{"formula": "cubic dysprosium oxide", "case": "niobium replacing dysprosium, at the 8a Wyckoff position with 6 O nearest neighbours, average distance 2.28 Å", "xc": "DD-RSH-CAM", "distance between Nb and its nearest neighbor O in the -1 charge state [Å]": 2.30, "off-centre displacement of the Nb atom at charge -1 [Å]": 0.01, "distance between Nb and its nearest neighbor O in the -2 charge state [Å]": 2.21, "off-centre displacement of the Nb atom at charge -2 [Å]": 0.14}